DFT (PBE) gives monoclinic Li4CuCoO4 (P2/m) (biaxial ε∥ = -0.5%, (001) plane) a largest Co–ligand distance in the first coordination shell of 1.893 Å and an out-of-plane strain normal to (001) of 0.372 %.

DFT (PBE) predicts that CoMnAs2 (Pmn21) (at 8 GPa) has a largest Co–ligand distance in the first coordination shell of 2.857 Å and a dilatation ΔV/V of -5.153 %.